formula & symmetry & functional & result \\
\hline
SrMg5Ge3 & Cmcm & r²SCAN & optical dielectric constant (real part, 633 nm) 23; imaginary part of the dielectric constant at a wavelength of 633 nm 24 \\
Nb₂Rb₅S₄Cl₉ & Immm, orthorhombic & r2SCAN+rVV10 shifted to the HSE06 gap & calculated absorption threshold measured from the band-gap energy 0.76 eV; direct absorption onset at α = 10 μm⁻¹ 3.45 eV; absorption coefficient at 589 nm from direct transitions 0.00 per μm; theoretical maximum power conversion efficiency of a 0.5 μm thick solar cell from direct absorption 2.1 % \\
Mn4CuAlC2 & P-6m2 & r²SCAN & ρλ figure of merit along the worst transport axis 105 ×10⁻¹⁶ Ω m² \\
LaSeO₃F & P2₁/c, monoclinic & r²SCAN & formation energy from the elements -2.59 eV/atom \\
Rb₂PdS₂ (rubidium palladium sulfide) & Immm, orthorhombic & r2SCAN+rVV10 & mean atoms-in-molecules (AIM) charge on Rb 0.78 e; mean atoms-in-molecules (AIM) charge on Pd 0.22 e; mean atoms-in-molecules (AIM) charge on S -0.89 e \\
YAg7Al5 & Imm2 & r²SCAN & unscreened Drude plasma energy 4.05 eV; lowest unscreened intraband plasma energy over electric-field directions 3.89 eV; lowest plasmon frequency 11.61 eV; −Re(ε)/Im(ε) at a wavelength of 633 nm 0.24; solar-weighted absorptance of an optically thick sample 34 %; luminous transmittance of a 10 nm thick film 20 % \\
Ag₂Y₂Te₃Se & Cm, monoclinic & r2SCAN+rVV10 & Pugh's ratio B/G 2.09; longitudinal sound velocity 3.61 km/s; vt 1.95 km/s; average sound speed v_avg 2.18 km/s; Debye temperature (ΘD) 214 K; amorphous limit of the lattice thermal conductivity 0.45 W m-1 K-1 \\
Au2InSn & Pmmn & r²SCAN & DOS at EF 0.29 per eV per atom \\
MnGe₂ (manganese germanide) & C2/m, monoclinic & r²SCAN & Vzz at the Mn nucleus -2.73 ×10²¹ V/m²; asymmetry parameter of the electric field gradient at Mn 0.03; absolute value of the nuclear quadrupole coupling constant of manganese 21.8 MHz; highest nuclear quadrupole resonance frequency of manganese 6.55 MHz \\
V2Ir5Pd & Amm2 & r²SCAN & atomic volume 13.8 Å^3/atom \\
MnSn & P6/mmm & r²SCAN & Vzz at the Mn nucleus 4.96 ×10²¹ V/m²; asymmetry parameter of the electric field gradient at Mn 0.87; absolute value of the nuclear quadrupole coupling constant of manganese 39.5 MHz; highest nuclear quadrupole resonance frequency of manganese 10.7 MHz \\
Ge₂OF₂ & C2/m, monoclinic & r2SCAN+rVV10 & hole effective mass at 8° from the a* axis 0.62 m0; hole effective mass at 8° from the c axis 1.3 m0; mh* (∥ b) 3.4 m0 \\